| Formula | Case | Method | Remark | Shortest bond from adsorbate C to surface Si [Å] | Shortest bond from adsorbate C to surface Ni [Å] | C-C bond length within the adsorbate [Å] | C-H bond length within the adsorbate [Å] |
|---|---|---|---|---|---|---|---|
| CHC on Ni/Si-terminated NiSi(111) in the presence of preadsorbed oxygen (13.0 × 10¹⁴ atoms/cm²) | slab area 1.16 × 10⁻¹⁴ cm² per cell | rev-vdW-DF2 | the surface itself rearranges; the layer rearranges into a lower form than its reference; the layer has a lower arrangement that the search missed; may include a further rebuilding of the surface | 1.85 | 2.12 | 1.42 | 1.11 |